First-principles data

| Formula | System | Functional | Remark | Result |
|---|---|---|---|---|
| elementary step TiF₄* + AlI₃* → AlFI₃* + TiF₃* on Al-terminated Al₃Ti(110) | - | RPBE//rev-vdW-DF2 | this method puts whole depositions too far uphill | ΔE of reaction with adsorbates at infinite separation 1.01 eV |
| the gas-phase dissociative ionization e⁻ + PtO2 → PtO⁺ + O + 2 e⁻ | - | PBE0-D3(BJ)//ωB97X-D3(BJ) | not checked against measurements | thermodynamic threshold energy at 0 K 14.26 eV |
| a-InGaZnO₄ surface with an areal OH density of 6.9 × 10¹⁴ cm⁻² | reaction O-GaCl2* + H2O → O-GaCl(OH)* + HCl (co-reactant's ligand exchange; following O-H* + GaCl3 → O-GaCl2* + HCl; the grafted Ga is bonded to one O and one OH of the surface), 1.16 nm² cell | r2SCAN+rVV10 | not checked against measurements; one patch of a glass that a learned potential made | E_ads before reaction (negative = bound) -0.99 eV; E_rxn (non-interacting reactants to non-interacting products) 0.74 eV; reaction energy from separated reactants to separated products at the most favorable site found 0.49 eV; energy change on going from infinitely separated reactants to surface-bound products, before any desorb 0.20 eV; E_des of the gas-phase product 0.54 eV |
| CuAu-I Ga₀.₅Al₀.₅As | point defect Mo_Ga, an ordered alloy | r²SCAN | the spin is unsure | no. of unpaired e⁻ (charge +1) 2; local magnetic moment on the Mo atom in charge state +1, within its PAW sphere 1.74 Bohr magnetons |
| a-In–Ga–Zn–O with cation ratio In:Ga:Zn = 5:1:3 | O atom (bonded to 3 In and 1 Zn at 2.07 to 2.34 Å), defect-free, quenched sample 2 | HSE06 on r2SCAN geometries | such values missed their lab check; a learned potential made the glass | oxygen-17 quadrupolar coupling C_Q 4.26 MHz |
| bare Cu(111) | reaction [CH3S]* + Hf(NMe2)4 → NMe2* + [CH3S]Hf(NMe2)3 (Hf(NMe2)4 = tetrakis(dimethylamido)hafnium) at a full inhibitor layer of methanethiol (bound by MeSH → CH3S* + ½ H2; 6.1 per nm²), 1.48 nm² cell, gas at 10 Pa | transition-state theory on optB88-vdW//r2SCAN+rVV10 | not checked against measurements; a lower path may exist; an unconfirmed saddle; the separated products may be too high; with estimated vibrations | log10 of the net rate per site in s⁻¹ at 150 °C, ignoring competing reactions -24.7; log10 of the net rate per site in s⁻¹ at 250 °C, ignoring competing reactions -21.0; log10 of the net rate per site in s⁻¹ at 350 °C, ignoring competing reactions -18.5 |
| gas-phase dissociative ionization e⁻ + GaMeEt → GaMe⁺ + C2H5 + 2 e⁻ | - | B2GP-PLYP-D3(BJ)//ωB97X-D3(BJ) | not checked against measurements | thermodynamic threshold energy at 0 K 8.96 eV |
| gas-phase reaction BrF₂⁻ → BrF⁻ + F | - | ωB97M-V//ωB97X-D3(BJ) | not checked against measurements | energy of dissociation at 0 K 3.43 eV |
| gas-phase dissociative ionization e⁻ + InMe(hfac) → InMe⁺ + hfac + 2 e⁻ | hfac: hexafluoroacetylacetonato | r2SCAN-D4//ωB97X-D3(BJ) | not checked against measurements | thermodynamic threshold energy at 0 K 10.16 eV |
| InP(100)-(2×2), ending in P dimers with one H each | etch step *In + *PH + HCl(g) + H2O(g) → *In-Cl + *PH-H + H2O(g) (HCl splitting its H-Cl bond over In and PH, with H2O as the proton's relay), 1.39 nm² cell | HSE06-D3(BJ)//r2SCAN+rVV10 | not checked against measurements; a lower path may exist | activation energy Ea, referenced to the adsorbed state 0.83 eV; energy of the transition state relative to the isolated reactants -0.08 eV; barrier for the reverse step, starting from the adsorbed products 1.04 eV |
| O_i in a-In-Ga-O (In:Ga = 3:1) | at a site where it rests at charge 0 as a peroxide ion, with O bonded to Ga at 1.95 Å, In at 2.22 Å, and O bonded to Ga at 1.93 Å, In at 2.33 Å | r²SCAN | a learned potential made the glass; not checked against measurements, and a related check on crystals missed; one site in one model | (0/-2) level relative to the valence band maximum 0.86 eV |
| 4H-silicon carbide | v_C-As_Si, 4H polytype, charge +2, spin 1/2, on the hexagonal site of C and the hexagonal site of Si, about C3v symmetry, nucleus: Si with 4 C at 1.88 to 1.91 Å, 6.16 Å from the atom with the most spin, mean of 3 alike | DD-PBE0 on HSE06 geometries | the isotropic part lacks core polarization | ²⁹Si isotropic hyperfine coupling constant -10.0 MHz; anisotropic ²⁹Si hyperfine constant b (A∥ = a + 2b) -0.96 MHz |
| the gas-phase dissociation Ir(iPr-amd)(CO)⁺ → Ir(CO)⁺ + iPr-amd | iPr-amd: N,N'-diisopropylacetamidinato | ωB97M-V//ωB97X-D3(BJ) | not checked against measurements | energy of dissociation at 0 K 5.45 eV |
| SiH₂CH₂CHCH₂* -> SiHCH₂CHCH₂* + H* on IrSi(011) with Si termination, in the b < a < c setting | - | harmonic transition-state theory on rev-vdW-DF2 | this method missed its lab check on barriers | log10 kf(200 °C) in s⁻¹ 10.5; log10 kf(300 °C) in s⁻¹ 11.0; log10 kf(400 °C) in s⁻¹ 11.3; log10 of the backward rate constant in site⁻¹ s⁻¹ at 300 °C and unit coverages 9.0 |
| Ge-substituted wurtzite ZnO (cation-site fraction 4.17%) with compensating cation vacancies (cation-site fraction 4.17%) | stress-free, one quasi-random Zn44Ge2O48 cell | HSE06 | this method missed its lab check | calculated energy band gap (counting any defect levels) 2.3 eV |
| NH₂/NH-terminated amorphous Si₃N₄ (4.3 NH₂/nm², 4.3 NH/nm²) | reaction RuO4 → RuO4* (in which the surface's Si-N bond parts), 1.16 nm² cell | rev-vdW-DF2//r2SCAN+rVV10 | r2SCAN+rVV10 missed its lab check on barriers; an unconfirmed saddle; its edge-sharing tetrahedra may be unusually reactive; one patch of a glass that a learned potential made; the slab has a lower form | apparent barrier (transition state vs. separated reactants) 0.33 eV |
| C6H6 adsorbed on Si-terminated C49-TiSi2(021) (axes a < c < b) | - | rev-vdW-DF2 | - | change in zero-point vibrational energy (ZPVE) upon adsorption 0.02 eV; q_Bader(ads) 0.03 e; adsorption-induced work function change at a coverage of one adsorbate per 1.36 nm² -0.30 eV; ω_max of the adsorbate (harmonic) 3098 cm^-1 |
| AlN(101̄0) with adsorbed NH₂ (one per top Al) and H (one per top N) | reaction N-H* + Hf(NMe2)4 → N-Hf(NMe2)3* + HNMe2 (first ligand exchange), 0.93 nm² cell | r2SCAN+rVV10 | crowded by its periodic images | Bader charge on the reacting H atom in the transition state 0.47 e; Bader charge on the reacting Hf atom in the transition state 2.52 e |
| polar o-Hf₀.₅Zr₀.₅O₂ with 12.5% of the cations replaced by Sc and 3.12% of the O sites left vacant as compensation | stress-free, one quasi-random Hf14Zr14Sc4O62 cell | GGA-PBEsol | not checked against measurements | calculated energy band gap (counting any defect levels) 3.6 eV |
| an adlayer of NH3 on Si-terminated NbSi2(10-12) | 1.53 nm² cell | optB88-vdW//rev-vdW-DF2 | not checked against measurements | coverage-averaged adsorption energy at 0.7/nm², per adsorbate, negative when stable -0.89 eV |
| gas-phase reaction HfCpCl3 + HOSiH2OSiH2OH → Hf(OSiH2OSiH2OH)Cl3 + CpH | path: direct proton transfer from the second OH; second reactant: a molecular model of a pair of neighbouring silanols; surface modeled: silica | r2SCAN-D4//ωB97X-D3(BJ) | not checked against measurements | enthalpy change at 298 K from the separated reactants to the singlet activated complex of step 1 of 2 2.9 kJ/mol |
| bare MgO(100) | reaction Mg* + In(CH3)3(g) → [1 In in Mg's place, with 1 CH3 adsorbed]* + Mg(CH3)2(g) at a top Mg atom (originally bonded to 5 O), 1.41 nm² cell | RPBE//r2SCAN+rVV10 | not checked against measurements | conversion reaction energy 2.50 eV |
| a free-standing (10-10) film of 4 cation layers cut from α (corundum, R-3c) Al2O3 | indexed on a 4.8 × 4.8 × 13.0 Å cell, bare | r2SCAN+rVV10 | not checked against measurements; the film left that phase as it relaxed, and what it became depends on the search | effective coordination number (ECN) in cation layer 1 from the surface, top and bottom averaged 3.9; effective coordination number (ECN) in cation layer 2 from the surface, top and bottom averaged 4.7 |
| amorphous Ga2O3 | O atom (bonded to 3 Ga; 3.27 Å from the defect) at interstitial H (charge +1; as a hydroxyl; nearest metals Ga at 2.4 Å, Ga at 2.4 Å, Ga at 2.7 Å, Ga at 2.7 Å and Ga at 2.7 Å) | LAK on r2SCAN geometries | such values missed their lab check; a learned potential made the glass | oxygen-17 quadrupolar coupling C_Q 5.61 MHz |
| amorphous In-Zn oxide (In:Zn = 1:5) | Zn atom (with a share of the trapped electrons; neighbours O at 2.01, 2.02 and 2.11 Å; nearest metal Zn at 2.54 Å; 2.5 Å from the defect) at an O vacancy holding one H (charge -1; as H on metal; the missing O was bonded to 1 In and 3 Zn; nearest metals Zn at 1.8 Å, Zn at 2.2 Å, In at 2.3 Å, Zn at 2.5 Å and Zn at 3.1 Å) | r2SCAN ΔSCF | not checked against measurements; a learned potential made the glass; it may ionize in a larger cell; metals trap two of the electrons, and in HSE06 such forms are almost never as stable as charge +1; without the cell's charged background, about 0.2 eV higher per unit of positive charge | Zn 2p binding energy relative to the average for zinc in the defect-free film -0.02 eV |
| a-In-Zn-O (cation ratio In:Zn = 1:1) | O atom (bonded to 3 In and 1 Zn; 2.61 Å from the defect) at an O vacancy holding one H (charge +1; as H on metal; the missing O was bonded to 4 In; nearest metals In at 2.1 Å, In at 2.2 Å, In at 2.8 Å, Zn at 3.2 Å and In at 3.2 Å) | r²SCAN | such values missed their lab check; a learned potential made the glass; includes a lasting rearrangement of the glass | oxygen-17 quadrupolar coupling C_Q 3.28 MHz; asymmetry parameter of the nuclear quadrupole interaction 0.39 |
| bare anatase TiO₂(101) after fluorine-for-oxygen substitution (1.7 O nm⁻² replaced, F:O exchange ratio 2:1) | reaction O(surface) + F2(g) → 2 F(surface) + 1/2 O2(g), 1.16 nm² cell | HSE06//r2SCAN+rVV10 | not checked against measurements | mean energy change of the reaction on going from zero to this coverage -4.54 eV |
| Mo(110) with 0.9 F per nm² on its terrace | etch step *MoO2 + *F → MoO2F(g) (the Mo is an adatom, and takes F from the terrace), 1.12 nm² cell | rev-vdW-DF2//r2SCAN+rVV10 | not checked against measurements | forward activation energy 0.51 eV; barrier for the reverse step, starting from the adsorbed products 0.16 eV |
| As-doped Si₃Ge (P-4m2, 6.25% of Ge sites substituted, 7.5×10²⁰ cm⁻³) | ordered alloy, periodic array of neutral dopants, at the undoped r2SCAN lattice, no spin-orbit coupling | r²SCAN | not checked against measurements | free electrons per dopant 1 |
| Si(111) with a monolayer of H (one on each outermost Si atom) | etch step (*Si)3Si• + SF4(g) → (*Si)3SiF + SF3(g) (the dangling bond taking F from SF4), 1.15 nm² cell | r2SCAN+rVV10 | - | Δμz per cell (TS − initial surface, z pointing out of the surface) -0.36 e Å; Hirshfeld charge on the reacting Si atom at the transition state 0.09 e; Hirshfeld charge on the reacting S atom at the transition state 0.42 e; Hirshfeld charge on the reacting F atom at the transition state -0.16 e |
| the reaction CH3C(CH2)NH2* → CH2C(CH2)NH2* + H* on Ni-terminated δ-Ni2Si(100) (axes b < a < c) | - | rev-vdW-DF2 | not checked against measurements | ΔE of reaction with adsorbates at infinite separation 0.25 eV |
| a 6-atom Ir cluster on Pt(111) | lowest flat-lying form | r2SCAN+rVV10 | - | shortest Ir-Ir bond length in the cluster 2.52 Å; shortest bond length to surface Pt 2.58 Å; Bader net charge on the supported cluster (positive = electron-deficient) 0.34 e; cluster net spin magnetic moment from Hirshfeld analysis 2.7 Bohr magnetons; E_adh (vs. isolated cluster at its as-adsorbed geometry, positive if bound) 15.75 eV |